DFT results

reduced-density amorphous InGaZnO4 (ρ = 5.24 g cm⁻³), O atom (bonded to 3 In and 1 Ga; 3.60 Å from the defect) at interstitial H (charge -1; as a hydroxyl; nearest metals Zn at 2.4 Å, In at 2.7 Å, Zn at 2.8 Å, In at 2.9 Å and In at 2.9 Å) | r²SCAN (remark: such values missed their lab check; a learned potential made the glass; it may ionize in a larger cell; metals trap two of the electrons, and in HSE06 such forms are almost never as stable as charge +1) | ¹⁷O quadrupole coupling constant (C_Q): -2.56 MHz | asymmetry parameter η of the electric field gradient tensor: 0.76